First-principles data

r²SCAN run on ZnPt₆Ba₂P (R3̄m, No. 166) finished: plasma frequency = 2.84 eV, rms Fermi velocity ⟨v_F²⟩^(1/2) = 3.63 ×10⁵ m/s, λ × ρ0 = 24.7 ×10⁻¹⁶ Ω m², minimum unscreened plasma frequency = 1.56 eV, ωp,max = 3.30 eV, ρλ product along the best axis = 18.7 ×10⁻¹⁶ Ω m²
r²SCAN run on Pt₂ScCa₂ (C2/c, No. 15) finished: width of the hyperbolic region = 0.00 eV, absorptive part ε2 of the interband dielectric function averaged from 800 to 2500 nm = 33